## HgAlSeI (P3m1), on the lattice of HgAlTeI
HSE06 results
theoretical minimum direct energy gap: 1.434 eV

## KNaLiVS4 (I-4), on the lattice of KNaLiVSe4
HSEsol results
theoretical minimum direct energy gap: 2.343 eV